DFT results

| Formula | Symmetry | System | Functional | Remark | Energy of formation [eV per atom] |
|---|---|---|---|---|---|
| orthorhombic CsNa₂H₂F | Immm | - | MS1 | doubtful: it includes the strain energy of another functional's geometry | -1.08 |
| tetragonal Mg₂Zn₄GeO₈ | I4/mmm | - | DFT (PBEsol) | - | -1.88 |
| wattersite (CrHg₅O₆) | - | - | r2SCAN meta-GGA | - | -0.83 |
| orthorhombic Ca₂Nb₄IrPt₃ | Amm2 | - | HSE06 hybrid DFT | doubtful: it relaxed to a cell whose proportions differ from the given one's by over 8% | -0.46 |
| Ti3Mo5 | Im-3m | - | DFT (PBEsol) | - | -0.09 |
| cubic Hf₂AgS₄ | Fd3̄m | - | mBEEF | doubtful: it includes the strain energy of another functional's geometry | -1.36 |
| Nb2IrAl3 | P63/mmc | - | r2SCAN meta-GGA | - | -0.72 |
| SnPt2O6 | C2/m | - | r2SCAN+D3(BJ) | - | -0.95 |
| Y6In2NO | Fm-3m | - | DFT-LDA | doubtful: it includes the strain energy of another functional's geometry | -1.47 |
| rhombohedral Pt₃TeS₄Se | R3 | 2D sheet, number of layers: 1 | rVV10 | - | -0.28 |
| hexagonal Ca₂MgRh₃ | P6₃/mmc | - | DFT (PBEsol) | - | -0.37 |
| tetragonal ordered Mg₀.₈Zn₀.₂Ag | P4/mmm | - | r2SCAN+SOC | doubtful: it includes the strain energy of another functional's geometry | -0.18 |
| YAuAl | Pnma | - | MACE-MPA-0 (machine-learned potential) | - | -0.81 |
| trigonal Pd₂Cu₇ | P3̄1m | - | SevenNet-0 (machine-learned potential) | - | -0.05 |
| Ba3Ga2GeSi | C2/c | - | r2SCAN meta-GGA | - | -0.62 |
| rhombohedral CdInPS | R3m | - | PET-OMat-S+D3(BJ) (machine-learned potential) | - | -0.43 |
| orthorhombic Ti₆Cu₄In₅Pb | Amm2 | - | r2SCAN+rVV10 | - | -0.18 |
| rhombohedral Hf₄Ti₃C₃N₄ | R3m | - | DFT (PBEsol) | - | -1.49 |
| tetragonal Ba₄SbTe₂Cl | I4/mmm | - | DFT-LDA | doubtful: it includes the strain energy of another functional's geometry | -1.71 |
| rhombohedral SnHgSe₂ | R3m | 2D sheet, number of layers: 1 | r2SCAN+D3(BJ) | - | -0.13 |
| orthorhombic CrIr₄Ru | Amm2 | - | MACE-MPA-0 (machine-learned potential) | - | -0.11 |
| orthorhombic ordered PbTe₀.₅S₀.₅ | Pmmm | - | DFT (PBEsol) | - | -0.43 |
| Li2HgBr4 | I-4 | - | PET-OMat-S (machine-learned potential) | - | -1.21 |
| rhombohedral SrCaPtAl | R3m | - | MACE-MPA-0 (machine-learned potential) | - | -0.68 |
| hexagonal Zr₄GeC₂As | P6̄m2 | - | DFT-LDA | doubtful: it includes the strain energy of another functional's geometry | -0.98 |
| Y5ScCu4 | P4/mmm | - | PET-OMat-S (machine-learned potential) | - | -0.18 |
| hexagonal MnNi₆Sb | P6̄m2 | - | N12 | not the ground state; doubtful: it includes the strain energy of another functional's geometry | -0.18 |
| tetragonal La₂PdO₂ | I4/mmm | - | vdW-DF2 | doubtful: it includes the strain energy of another functional's geometry | -2.84 |
| monoclinic CoNi₂Sn₄ | C2/m | - | r2SCAN meta-GGA | - | -0.08 |
| orthorhombic Sr₂CuS₂O | Immm | - | MACE-MPA-0 (machine-learned potential) | - | -1.63 |
| tetragonal Mn₅ZnGa₄ | P4/mmm | - | DFT (PBEsol) | - | -0.10 |
| hexagonal VIr₃ | P6₃/mmc | - | r2SCAN meta-GGA | - | -0.55 |